kesterite AgCuZnSnSe$_4$ by DFT-PBEsol => formation energy from the elements -0.34 eV per atom
Ti$_2$CuPdAl$_2$ (#12) by SevenNet-0 (machine-learned potential) => formation energy from the elements -0.50 eV per atom